The (100) surface of TaVNbWO8 (Imm2) (10.0 Å film) was studied in WC (remark: doubtful: it includes the strain energy of another functional's geometry), where its surface energy equals 1.32 J/m2.